[r2SCAN with half a core hole] InGaZnO4 with an amorphous structure, hydroxyl's O at interstitial H (charge +1) (remark: such values missed their lab check; a learned potential made the glass; some sites aren't minima in HSE06; some sites include a lasting rearrangement of the glass): site-averaged oxygen K-edge X-ray absorption centroid shift (66 sites, each referenced to the same atom without the defect) = 1.33 eV, O K-edge XANES centroid shift vs. the same atom without the defect (min of 66 sites) = 0.74 eV, highest value over 66 sites of the oxygen K-edge X-ray absorption centroid shift, referenced to the same atom without the defect = 1.89 eV, SD (1σ) of the shift in O K-edge XANES centroid energy over 66 sites = 0.21 eV